Computed values

Crystal & Symmetry & Case & Theory & Calculated lowest direct bandgap [eV] \\
\hline
C14H10N4O4 & No. 2 & 1.5 GPa & DSH & 6.378 \\
Ba3SrZn2O6 & No. 5 & - & hybrid DFT (HSE06) & 2.263 \\
BaMg2Si2O7 & No. 15 & biaxially strained by +4.5% in the (001) plane, cell otherwise fixed & DSH & 8.331 \\
RbNbI5Cl & No. 1 & - & hybrid DFT (HSE06) & 1.330 \\